Simulation summary

With r²SCAN, we obtain for tetragonal RhPd8 (I4/mmm) (+2.25% biaxial strain in (001), no Poisson relaxation) (remark: doubtful) an energy relative to the unstrained cell of 17.77 meV/atom.